DFT results

r2SCAN meta-GGA predicts that the LaTa7O19 (0001) surface [P-6c2] has a surface energy of 1.68 J/m2.
r2SCAN+U gives Mg2V3O9 [Cc] a magnetic moment of 0.00 μB/atom.
band alignment in G0W0 (on r2SCAN's bands) predicts that the Y3InO6 (21-34) surface [R-3] has an ionisation energy by G0W0 of 6.82 eV, an electron affinity by G0W0 of 1.06 eV, a margin for making hydrogen at pH 7 by G0W0 of 2.97 eV, a margin for making oxygen at pH 7 by G0W0 of 1.56 eV and a limiting margin for splitting neutral water by G0W0 at the most stable face of 1.56 eV.
r2SCAN meta-GGA predicts that S_i in Sc3RhO [Cmcm] (remark: with one O atom pushed out of its site) has a volume that one added S atom takes up of 27.3 Å³.